First-principles data

Formula	Space group	Case	Theory	Remark	Result
PdAgO₂	Pmmm	(001) in-plane biaxial strain of +2%, no out-of-plane cell relaxation	MACE-MPA-0 (machine-learned potential)	-	energy relative to the unstrained cell 7.685 meV/atom; mean in-plane stress, positive in tension 4.179 GPa
NbCoNiAl	F-43m	under 3 GPa pressure	SevenNet-l3i5 (machine-learned potential)	-	lowest optical phonon at the zone centre (negative if imaginary) -29.66 cm⁻¹
MoAl	Cm	-	PBEsol	-	density of states within about 0.2 eV of the Fermi level 0.706 states/eV per atom; Drude plasma energy (mean over directions) 2.869 eV; resistivity times mean free path, ρλ (mean over directions) 15.44 10⁻¹⁶ Ω m²
Zr₄AlN₃	Pm-3m	-	MACE-MPA-0 (machine-learned potential)	-	longitudinal speed of sound in a polycrystal 6.939 km/s; transverse speed of sound in a polycrystal 3.956 km/s; elastic Debye temperature 538.5 K
BeZn3Te4	P-43m	+1.5% biaxial strain in the (111) plane, other dimensions held	PBEsol+D3(BJ)	-	energy relative to the unstrained cell 4.912 meV/atom; mean in-plane stress, positive in tension 1.982 GPa
Zr₂PtPdGe₂	P-6m2	-	HISS+SOC	-	density of states within about 0.2 eV of the Fermi level 0.511 states/eV per atom
ScSbSe	I4/mmm	-	PET-OMat-S (machine-learned potential)	-	energy of formation -1.01 eV/atom
Rb₂PbSb₂	Ibam	-	LDA	doubtful: the gap is so narrow that the bands may be inverted	mean electron mass 1.31 m_e
Hf₂CrMn₃	R-3m	uniaxial strain ∥ [1-100]: +0.75%	r2SCAN	doubtful	lattice constant a 5.217 Å; lattice constant c 11.97 Å; density 10.17 g/cm³; mean distance to the nearest neighbour 2.636 Å; shortest distance from Hf to its first shell of neighbours 2.913 Å; longest distance from Hf to its first shell of neighbours 3.180 Å
Y₃PSe₂	P-3m1	lattice parameters set to Y₃PS₂ values	PBEsol	-	resistivity times mean free path, ρλ (along c) 12.64 10⁻¹⁶ Ω m²
SrAg2PbS4	I-42m	-	AM05	-	density of states within about 0.2 eV of the Fermi level 0.576 states/eV per atom
Lu₅TlWO₁₂	P1	-	PET-OMAD-S (machine-learned potential)	-	bulk modulus 114 GPa
MoCuAl₂	P4/mmm	-	TM	-	density of states within about 0.2 eV of the Fermi level 0.478 states/eV per atom; mean Fermi velocity 4.047 10⁵ m/s; spin polarisation near the Fermi level 27.44 %; largest spin moment on one atom 0.411 μB
Gd₃YO₄F₄	Cm	-	PBEsol	-	longitudinal speed of sound in a polycrystal 5.556 km/s; transverse speed of sound in a polycrystal 2.962 km/s; elastic Debye temperature 414.7 K
CrTiAs₂	P-3m1	lattice parameters set to CrHfAs₂ values	r2SCAN	-	computed band gap 0.00 eV
AuPN2	I-42d	-	PET-OMat-S (machine-learned potential)	doubtful: the cell is unstable against strain in DFT	elastic constant C11 277.0 GPa; elastic constant C12 134.8 GPa; elastic constant C13 155.5 GPa; elastic constant C33 271.8 GPa; elastic constant C44 86.87 GPa